DFT (PBEsol) gives B6C6LaSc (No. 160) an enthalpy of formation of 0.0 eV/atom.
DFT (PBE) gives Al2NP (No. 156) (-2.25% biaxial strain in the (10-10) plane) an elastic strain energy of 11.78 meV per atom and a mean in-plane stress σ∥ (positive = tensile) of -5.554 GPa.
DFT (PBE) gives CN2Ti3 (No. 164) (+3% shear strain between [0001] and [11-20]) an average distance from each atom to its closest neighbor of 2.105 angstrom, a shortest center-to-vertex distance in the C coordination polyhedron of 2.114 angstrom and a distance from C to its farthest first-shell neighbor of 2.151 angstrom.
DFT (PBE) predicts that S2Se3Te3Zn8 (No. 6) (-3% biaxial strain in the (001) plane) has an a of 6.923 angstrom, a unit-cell parameter b of 4.001 angstrom, a lattice parameter c of 13.75 angstrom, a D_calc of 5.262 g/cm^3, an average distance from each atom to its closest neighbor of 2.444 angstrom and a shortest center-to-vertex distance in the S coordination polyhedron of 2.341 angstrom.
rev-vdW-DF2 predicts that ScB3N4 (Imm2) (at 3 GPa) has an effective mass of electrons of 0.57 m₀.
vdW-DF-cx gives L11 CuNi a volume of 11 Å³/atom.
DFT-LDA predicts that a sheet of FeS (+1.5% uniaxial strain in its plane, at right angles to a shortest lattice vector) has a DOS near EF (about ±0.2 eV) of 0.480 states/eV per atom, an elastic strain energy of 0.704 meV per atom and a uniaxial stress as force per unit width (positive for tension) of 0.639 N/m.
DFT (PBEsol) gives AlB2Sb3 (No. 20) a volume of 21 Å³/atom.
non-SCC DFTB+LJ (tight binding) predicts that a sheet of BN (-1.2% uniaxial strain along a shortest lattice vector) has a lowest zone-centre optic mode frequency (negative when imaginary) of 705.4 cm⁻¹.
PET-MAD-S 1.6 (machine-learned potential) predicts that As8NbTaW2 (No. 8) (-2% biaxial strain in the (100) plane) has an elastic strain energy of 10.40 meV per atom and a mean in-plane stress σ∥ (positive = tensile) of -4.846 GPa.
DFT-LDA predicts that Cu2MgS4Si (No. 31) has an enthalpy of formation of -0.8 eV/atom.
revPBE predicts that MoNiSi (No. 216) has a magnetic moment of 0.6 μB/atom.
DFT (PBEsol) predicts that CdGeN2 (No. 14) has an effective mass of electrons of 0.10 m₀.
PBEsol+D3(BJ) predicts that ordered AgCl0.25I0.75 (No. 156) has a calculated band-gap energy of 1.0 eV.
DFT-LDA gives Na2S (No. 225) an a of 6.391 angstrom, a D_calc of 1.986 g/cm^3 and an average distance from each atom to its closest neighbor of 2.767 angstrom. Experimentally, it has a = 6.539 Å (antifluorite) and a density of 1.86 g/cm³ (fluorite, pycnometric).
DFT (PBE) predicts that ScSi2Yb (No. 38) (+1.5% biaxial strain in the (100) plane) has an a of 3.722 angstrom, a unit-cell parameter b of 4.277 angstrom, a lattice parameter c of 10.54 angstrom, a D_calc of 5.426 g/cm^3, an average distance from each atom to its closest neighbor of 2.668 angstrom and a shortest center-to-vertex distance in the Si coordination polyhedron of 2.429 angstrom.
DFT-LDA gives KMgSb (No. 129) (-3% biaxial strain in the (001) plane) an effective mass of electrons of 0.14 m₀.
DFT (PBE) predicts that B2 AlPt (No. 221) (remark: without LO-TO splitting) has a highest optical phonon frequency at Γ of 211 cm⁻¹.
r2SCAN meta-GGA predicts that CNNbTa (No. 8) (Cm order with 62% unlike pairs) has a DOS near EF (about ±0.4 eV) of 0.488 states/eV per atom.
DFT (PBEsol) gives Ge2Si3Sn (No. 156) (-1% uniaxial strain along [1-100]) a DOS near EF (about ±0.2 eV) of 0.091 states/eV per atom.
r2SCAN meta-GGA gives IrRuSi2 (No. 31) (on the lattice of IrNiSi2) a calculated band-gap energy of 0.0 eV.
PET-OMat-S (machine-learned potential) gives AsB2GaSb2 (No. 156) a modulus of rigidity (Hill average) of 34.69 GPa, an E_Hill of 90.07 GPa, an elastic stiffness constant C11 of 114.2 GPa, an elastic stiffness constant C12 of 32.63 GPa, an elastic stiffness constant C13 of 64.43 GPa and an elastic stiffness constant C33 of 136.3 GPa.
r2SCAN meta-GGA gives rock-salt LiCl (Fm-3m) (+2% biaxial strain in the (001) plane) (remark: doubtful) an average distance from each atom to its closest neighbor of 2.503 angstrom, a shortest center-to-vertex distance in the Li coordination polyhedron of 2.503 angstrom, a distance from Li to its farthest first-shell neighbor of 2.591 angstrom and an out-of-plane strain normal to (001) of -1.476 %.
PBE+D3(BJ) predicts that Mo3ReS4Se4 (No. 6) (-2.4% biaxial strain in the (001) plane) has a DOS near EF (about ±0.4 eV) of 0.226 states/eV per atom, an elastic strain energy of 14.78 meV per atom and a mean in-plane stress σ∥ (positive = tensile) of -5.514 GPa.